Computed values

Compound	Case	Theory	Remark	Result
amorphous In-Ga-Zn oxide (In:Ga:Zn = 3:1:2)	In atom (bonded to 5 O; 3.96 Å from the defect) at an O vacancy holding one H (charge +1; as H on metal; the missing O was bonded to 2 In, 1 Ga and 1 Zn; nearest metals In at 2.0 Å, In at 2.2 Å, Ga at 2.3 Å, Zn at 2.9 Å and Ga at 3.3 Å)	HSE06 on r²SCAN geometries	such values missed their lab check, which had only other elements; a learned potential made the glass	¹¹⁵In quadrupolar coupling constant C_Q -248 MHz
amorphous oxide with a metal composition of In:Ga:Zn = 4:2:3	In atom (bonded to 5 O and 1 H; to 5 O without the defect; 1.92 Å from the defect) at an O vacancy holding one H (charge +1; as H on metal; the missing O was bonded to 3 In and 1 Zn; nearest metals In at 1.9 Å, Zn at 2.0 Å, In at 2.5 Å, In at 3.1 Å and Zn at 3.5 Å)	LAK on r²SCAN geometries	such values missed their lab check, which had only other elements; a learned potential made the glass; the sign means little, as η is near 1	¹¹⁵In quadrupolar coupling constant C_Q -246 MHz
am-In₂O₃	In atom (bonded to 5 O; 3.12 Å from the defect) at interstitial H (charge -1; as H on metal; nearest metals In at 1.8 Å, In at 2.0 Å, In at 3.1 Å, In at 3.4 Å and In at 3.4 Å)	HSE06 on r²SCAN geometries	such values missed their lab check, which had only other elements; a learned potential made the glass; usually not the lowest form at this charge; includes a lasting rearrangement of the glass	¹¹⁵In quadrupolar coupling constant C_Q 248 MHz
amorphous oxide with a metal composition of In:Ga:Zn = 1:3:2	In atom (bonded to 5 O; 2.69 Å from the defect) at interstitial H (charge +1; as a hydroxyl; nearest metals Ga at 2.4 Å, In at 2.7 Å, In at 2.7 Å, Ga at 3.0 Å and Zn at 3.3 Å)	HSE06 on r²SCAN geometries	such values missed their lab check, which had only other elements; a learned potential made the glass	¹¹⁵In quadrupolar coupling constant C_Q 166 MHz
amorphous oxide with a metal composition of In:Ga:Zn = 2:1:1	In atom (bonded to 5 O; 3.57 Å from the defect) at an O vacancy (charge 0; the missing O was bonded to 3 In and 1 Ga; nearest metals In at 1.8 Å, Ga at 1.9 Å, In at 2.6 Å, In at 3.4 Å and In at 3.6 Å)	LAK on r²SCAN geometries	such values missed their lab check, which had only other elements; a learned potential made the glass; the sign means little, as η is near 1	¹¹⁵In quadrupolar coupling constant C_Q -177 MHz
a-InGaZnO₄ at a low density of 4.75 g/cm³	In atom (bonded to 5 O; 3.51 Å from the defect) at interstitial H (charge -1; as a hydroxyl; nearest metals In at 2.6 Å, Zn at 2.7 Å, In at 2.7 Å, Ga at 3.0 Å and Ga at 3.1 Å)	LAK on r²SCAN geometries	such values missed their lab check, which had only other elements; a learned potential made the glass; metals trap two of the electrons, and in HSE06 such forms are almost never as stable as charge +1	¹¹⁵In quadrupolar coupling constant C_Q 93 MHz
amorphous In-Ga-O with In:Ga = 3:1	In atom (bonded to 5 O; 3.50 Å from the defect) at interstitial H (charge -1; as H on metal; nearest metals In at 1.7 Å, Ga at 2.3 Å, In at 3.0 Å, Ga at 3.2 Å and Ga at 3.2 Å)	LAK on r²SCAN geometries	such values missed their lab check, which had only other elements; a learned potential made the glass; the structure isn't a minimum in HSE06; usually not the lowest form at this charge; includes a lasting rearrangement of the glass	¹¹⁵In quadrupolar coupling constant C_Q -171 MHz
amorphous In-Ga-Zn oxide (In:Ga:Zn = 10:1:1)	In atom (bonded to 6 O; 3.35 Å from the defect) at interstitial H (charge +1; as a hydroxyl; nearest metals In at 2.6 Å, In at 2.6 Å, Ga at 2.7 Å, In at 3.1 Å and Zn at 3.2 Å)	r2SCAN	such values missed their lab check, which had only other elements; a learned potential made the glass	¹¹⁵In quadrupolar coupling constant C_Q 163 MHz; EFG asymmetry parameter η 0.63
amorphous In-Ga-Zn oxide (In:Ga:Zn = 2:2:1)	In atom (bonded to 5 O; 2.48 Å from the defect) at interstitial H (charge -1; as a hydroxyl; nearest metals In at 2.5 Å, Zn at 2.5 Å, In at 2.9 Å, Zn at 3.0 Å and In at 3.2 Å)	LAK on r²SCAN geometries	such values missed their lab check, which had only other elements; a learned potential made the glass; metals trap two of the electrons, and in HSE06 such forms are almost never as stable as charge +1; includes a lasting rearrangement of the glass	¹¹⁵In quadrupolar coupling constant C_Q 310 MHz
amorphous In-Ga-O with In:Ga = 1:1	In atom (bonded to 6 O; 2.85 Å from the defect) at an O vacancy holding one H (charge +1; as H on metal; the missing O was bonded to 2 In and 2 Ga; nearest metals In at 2.2 Å, Ga at 2.4 Å, Ga at 2.4 Å, In at 2.8 Å and Ga at 3.4 Å)	LAK on r²SCAN geometries	such values missed their lab check, which had only other elements; a learned potential made the glass	¹¹⁵In quadrupolar coupling constant C_Q -299 MHz
amorphous oxide with a metal composition of In:Ga:Zn = 3:1:1	In atom (bonded to 6 O at 2.11 to 2.47 Å), defect-free, quenched sample 3	LAK on r²SCAN geometries	such values missed their lab check, which had only other elements; a learned potential made the glass	¹¹⁵In quadrupolar coupling constant C_Q 320 MHz
amorphous oxide with a metal composition of In:Ga:Zn = 1:1:4	In atom (bonded to 6 O; 3.07 Å from the defect) at interstitial H (charge +1; as a hydroxyl; nearest metals Zn at 2.4 Å, Zn at 2.4 Å, Zn at 2.5 Å, Zn at 2.7 Å and Zn at 2.8 Å)	r2SCAN	such values missed their lab check, which had only other elements; a learned potential made the glass	¹¹⁵In quadrupolar coupling constant C_Q 280 MHz; EFG asymmetry parameter η 0.64
amorphous In-Ga-Zn oxide (In:Ga:Zn = 2:1:2)	In atom (bonded to 4 O; to 5 O without the defect; 2.55 Å from the defect) at an O vacancy holding two H (charge 0; as two H on metals; the missing O was bonded to 3 In and 1 Ga; nearest metals Ga at 1.9 Å, In at 2.3 Å, In at 2.6 Å, In at 2.6 Å and Ga at 3.3 Å)	LAK on r²SCAN geometries	such values missed their lab check, which had only other elements; a learned potential made the glass	¹¹⁵In quadrupolar coupling constant C_Q -268 MHz
amorphous oxide with a metal composition of In:Ga:Zn = 5:1:3	In atom (bonded to 5 O; 3.93 Å from the defect) at an O vacancy holding two H (charge 0; as two H on metals; the missing O was bonded to 3 In and 1 Zn; nearest metals In at 1.9 Å, In at 2.5 Å, In at 2.5 Å, Zn at 2.6 Å and In at 3.6 Å)	r2SCAN	such values missed their lab check, which had only other elements; a learned potential made the glass	¹¹⁵In quadrupolar coupling constant C_Q 161 MHz; EFG asymmetry parameter η 0.64
amorphous In-Ga-Zn oxide (In:Ga:Zn = 3:2:1)	In atom (bonded to 4 O and 1 H; to 5 O without the defect; 1.89 Å from the defect) at interstitial H (charge -1; as H on metal; nearest metals Zn at 1.8 Å, In at 1.9 Å, Ga at 2.9 Å, Zn at 3.1 Å and In at 3.1 Å)	LAK on r²SCAN geometries	such values missed their lab check, which had only other elements; a learned potential made the glass; usually not the lowest form at this charge	¹¹⁵In quadrupolar coupling constant C_Q 250 MHz
amorphous oxide with a metal composition of In:Ga:Zn = 1:1:2	In atom (bonded to 6 O at 2.13 to 2.23 Å), defect-free, quenched sample 4	HSE06 on r²SCAN geometries	such values missed their lab check, which had only other elements; a learned potential made the glass	¹¹⁵In quadrupolar coupling constant C_Q -78 MHz